Calculated properties

HSE03 predicts that Mo2Ti in #164 has an average DOS within approximately ±0.2 eV of the Fermi level of 0.864 states/eV per atom and a mean Fermi speed of 4.537 10⁵ m/s.

PET-OMAD-S (machine-learned potential) predicts that the Al3PdCa2(10-10) surface in #194 (film 4.8 angstroms in thickness) has a surface energy of 0.8 J m⁻².

HSE06 hybrid DFT gives MnCs2Br6 in #225 (remark: doubtful) a harmonic mean of the directional hole effective masses of 1.568 m₀.

DFT (PBEsol) gives a neutral B-on-Mn antisite in TaMnB4 in P6/mmm (48-atom cell) an average DOS within approximately ±0.4 eV of the Fermi level of 0.294 states/eV per atom, a spin polarization near the Fermi level of -11.82 % and a highest spin moment of any atom of 2.093 Bohr magnetons.

SevenNet-0 (machine-learned potential) predicts that AlIn3O6 in #187 has a single-crystal elastic constant C44 of 61.40 GPa, a Poisson's ratio from the Hill-averaged bulk and shear moduli of 0.349, a longitudinal wave speed c_L in a polycrystal of 6.154 km/s, a transverse sound velocity v_t of the polycrystalline aggregate of 2.962 km/s and a Debye temperature from elastic constants of 425.3 K.

SOGGA predicts that the (100) surface of BaMnRhP2 in I-4m2 (3.9 Å film) has a net spin moment of 0.7 μB/atom.

MACE-MPA-0 (machine-learned potential) predicts that MoCoGa in F-43m has a modulus of rigidity (Hill average) of 63.56 GPa, a Young's modulus (Voigt–Reuss–Hill average) of 171.3 GPa, a single-crystal elastic constant C11 of 281.7 GPa, a single-crystal elastic constant C12 of 140.0 GPa, a single-crystal elastic constant C44 of 59.13 GPa and a Poisson's ratio from the Hill-averaged bulk and shear moduli of 0.347.

optPBE-vdW predicts that platinum at the ruthenium position in Sn2Ru in #140 (substitution level 1/8) has an average DOS within approximately ±0.4 eV of the Fermi level of 0.579 states/eV per atom.

BEEF-vdW gives a neutral Ca vacancy (11-fold site) in Ca4Ni3Bi8 in P-4m2 (30-atom cell) an average DOS within approximately ±0.4 eV of the Fermi level of 0.637 states/eV per atom.

r2SCAN meta-GGA predicts that the Ni2CoMn(100) surface in #139 (film 3.5 angstroms in thickness) has a net spin moment of 1.9 μB/atom.

r²SCAN+rVV10 gives YLiS2 in #141 a computed band gap E_g of 2.4 eV.

DFT (PBEsol) predicts that tin at the gallium position in GaNiV4C2 in #187 (substitution level 1/4) has an average DOS within approximately ±0.4 eV of the Fermi level of 0.640 states/eV per atom.